crystal & space group & case & functional & result \\
\hline
cinnabar-type HgSe & #154 & +3.6% shear deformation between [11$\bar{2}$0] and [1$\bar{1}$00] & G0W0+BSE & median photon energy hν for optical transitions 3.985 eV \\
trigonal SrPbMgH$_{6}$ & #156 & - & GGA-PBEsol & median photon energy hν for optical transitions 4.008 eV \\
trigonal SrPb$_{2}$Te$_{3}$ & #164 & lattice fixed to that of SrCa$_{2}$Te$_{3}$ & GGA-PBEsol & median photon energy hν for optical transitions 2.876 eV \\
SiH4 & C2/c & at 4 GPa & rev-vdW-DF2 & median photon energy hν for optical transitions 8.000 eV \\
Cu2CdSiS4 & Pmn21 & - & GGA-PBEsol & median photon energy hν for optical transitions 5.111 eV \\
V2Se5 & Pmmn & - & rev-vdW-DF2 & median photon energy hν for optical transitions 1.421 eV \\
monoclinic Al$_{8}$N$_{2}$AsP$_{3}$Sb$_{2}$ & #5 & lattice fixed to that of Ga$_{8}$N$_{2}$AsP$_{3}$Sb$_{2}$ & GGA-PBEsol & median photon energy hν for optical transitions 3.971 eV \\
Be3ZnS3Te & Pm & - & HSE06+BSE & median photon energy hν for optical transitions 6.056 eV \\
tetragonal CsKCa$_{2}$Sb$_{2}$ & #99 & lattice fixed to that of CsKCa$_{2}$Bi$_{2}$ & TPSS & median photon energy hν for optical transitions 3.369 eV \\
tetragonal Sr$_{2}$SnO$_{4}$ & #138 & +1% uniaxial strain parallel to [001] & r²SCAN & median photon energy hν for optical transitions 9.375 eV; strain energy per atom 0.709 meV/atom; applied uniaxial stress (σ > 0 for tension) 1.618 GPa \\
Cd3HgS4 & Amm2 & -1.5% biaxial strain in the (010) plane & HSE06+BSE & median photon energy hν for optical transitions 4.671 eV \\
Ba3Mg2Cu2As4 & P-3m1 & - & LDA & median photon energy hν for optical transitions 2.695 eV \\
orthorhombic Cs$_{2}$MgCdAg$_{2}$S$_{4}$ & #21 & lattice fixed to that of Cs$_{2}$MgZnAg$_{2}$S$_{4}$ & r²SCAN & median photon energy hν for optical transitions 6.287 eV \\
chalcopyrite AgAlSe$_{2}$ & - & +1.6% uniaxial strain parallel to [110] & r²SCAN & median photon energy hν for optical transitions 5.836 eV; strain energy per atom 1.010 meV/atom; applied uniaxial stress (σ > 0 for tension) 0.837 GPa \\
cubic LiNbCoAl & #216 & -1.6% uniaxial strain parallel to [110] & GGA-PBEsol & median photon energy hν for optical transitions 2.160 eV; strain energy per atom 2.738 meV/atom; applied uniaxial stress (σ > 0 for tension) -4.186 GPa \\
trigonal SrSbAsO$_{6}$ & #149 & +4.5% shear deformation between [1$\bar{1}$00] and [0001] & TASK & median photon energy hν for optical transitions 12.01 eV \\
orthorhombic HfSi$_{3}$C$_{4}$ & #38 & Amm2 ordering & evGW0@r2SCAN & median photon energy hν for optical transitions 6.293 eV \\
c-BN & - & +1.2% shear deformation between [110] and [001] & r²SCAN & median photon energy hν for optical transitions 13.06 eV; strain energy per atom 1.237 meV/atom; shearing stress (τ) 5.593 GPa \\
orthorhombic SeO$_{2}$ & #26 & ε$_{biax}$ = +0.75% in the (100) plane & r2SCAN+D4 & median photon energy hν for optical transitions 7.493 eV \\
rhombohedral PtZr$_{2}$S$_{3}$Se$_{3}$ & #146 & - & rev-vdW-DF2 & median photon energy hν for optical transitions 2.430 eV; reciprocal of the direction-averaged inverse hole effective mass 0.425 mₑ \\
Ga2SeSTe & Cc & - & LDA & median photon energy hν for optical transitions 4.609 eV \\
trigonal WTeO$_{6}$ & #143 & - & GGA-PBEsol & median photon energy hν for optical transitions 4.638 eV; total energy with respect to the R$\bar{3}$-ordered phase -4.907 meV/atom \\
cubic ThRhAs & #216 & - & MS2 & median photon energy hν for optical transitions 2.917 eV \\
cubic TlHgF$_{3}$ & #221 & - & WC & median photon energy hν for optical transitions 6.759 eV \\